First-principles data

hcp Ga by HSE06 -> DOS within ~0.2 eV of E$_{F}$ 0.380 states/eV per atom, mean magnitude of the group velocity on the Fermi surface 16.64 10⁵ m/s
TaCo (space group #129), on the lattice of TaRh by optB88-vdW -> net magnetization 0.41 Bohr magnetons per atom